First-principles data

Hf3S3Se2Te (P3m1), Sb substituting for Te, 1 in 4; r2SCAN (remark: doubtful: it includes the strain energy of another functional's geometry); ΔE_sub 1.42 eV
AgBC4P2N2 (Cmm2); MVS; harmonic average of the effective mass of holes over crystal directions 1.704 m_0
FeRhCu2 (I-4m2); PBEsol; min. optical phonon freq. at Γ (imag. as negative) 165.8 cm⁻¹
CaVGe3 (P6_3/mmc); PET-OMAD-S (machine-learned potential); min. optical phonon freq. at Γ (imag. as negative) 82.15 cm⁻¹
Ga6NP5 (C222), neutral Ga vacancy (next to 1 N), 24-atom cell; HSE06; calculated maximum bandgap in the neighbourhood of the Fermi energy 0.938 eV; calculated HOMO-LUMO energy gap ΔEHL 0.000 eV
Nb5Mo4Ru (P4/mmm), (101) face, film 12.5 angstroms in thickness; HSE06; WF 3.53 eV
Ni5Cu3In4 (P2/m), Al_In defect (next to 3 Cu and 7 Ni), sublattice concentration 1/8; LDA (remark: doubtful: it includes the strain energy of another functional's geometry); ΔE_sub -1.44 eV
W2S2SeTe (Cm), two-dimensional structure, 2 ML; HSE06+D3 (remark: doubtful); ionization energy 6.20 eV
AgCuZn2 (I-4m2), (100) face, film 7.4 angstroms in thickness; HSE06 (remark: doubtful); WF 4.16 eV
MgRh2Zn3 (P2_1/m), (010) face, film 8.1 angstroms in thickness; r2SCAN; surface energy per unit area 1.60 J/m^2
Si3CSn2 (Cm); optB88-vdW (remark: doubtful: it includes the strain energy of another functional's geometry); formation enthalpy 0.30 eV atom⁻¹
BaPdCl4 (Pbcn), (010) surface, 12.4 Å film; HISS; calculated direct gap Eg,dir 4.029 eV
Rb2CuBr3 (Pnma), Cu_i^0 defect, calculated in a cell of 48 atoms; r2SCAN; total magnetization of the cell 1 μB; largest on-site spin moment 0.237 μB
Ca3STe2 (P6_3/mmc), (10-10) face, film 11.0 angstroms in thickness; PBEsol (remark: doubtful: the cells may differ in a second way, such as a distortion that only some of them made, so their differences needn't come from the stated change); calculated direct gap Eg,dir 0.327 eV
Ga2Al2AsSb3 (P3m1), neutral Sb vacancy (next to 1 Al and 3 Ga), 32-atom cell; r2SCAN; average nearest-neighbor outward relaxation at the defect site -0.159 Å; maximum host-atom displacement Δr_max 0.542 Å
RbScO2, (110) film, about 10 Å thick (on the ordered crystal's own axes), with Na for the outermost Rb; r2SCAN; calculated direct gap Eg,dir 3.438 eV